amorphous InGaZnO4 of low density (4.75 g/cm³), O atom (bonded to 1 In, 1 Ga and 1 Zn; 3.51 Å from the defect) at interstitial H (charge -1; as H on metal; nearest metals Ga at 1.6 Å, In at 2.9 Å, Zn at 2.9 Å, In at 3.1 Å and Zn at 3.1 Å); DFT (r2SCAN) (remark: not checked against measurements; a learned potential made the glass; the structure isn't a minimum in HSE06; usually not the lowest form at this charge; includes a lasting rearrangement of the glass; without the cell's charged background, about 0.2 eV higher per unit of positive charge; with the core hole its sign may differ); initial-state O 1s core-level binding energy shift relative to the O average in the defect-free film -0.24 eV; initial-state O 1s core-level shift (CLS) from the same atom's binding energy in the pristine structure 0.03 eV
silanol-terminated SiO2 (α-cristobalite, (101) face) with 4.9 single ≡Si–OH sites per nm², C atom (in C12H15HfS; bonded to 3 C and Hf; one of 2 alike) of the adsorbed product of the step O-Hf(MeCp)2(OMe)* + H2S → O-Hf(MeCp)2(SH)* + MeOH (earlier: Hf(MeCp)2Me(OMe) binds at O-H and loses Me as CH4), adsorbate coverage of 0.61 per nm²; PBEsol ΔSCF on r2SCAN+rVV10 geometries (remark: its lab check passed, but had no case like this; the product may have lower forms); C 1s XPS binding energy referred to the vacuum level of the surface before adsorption and calibrated to a single measured peak 290.39 eV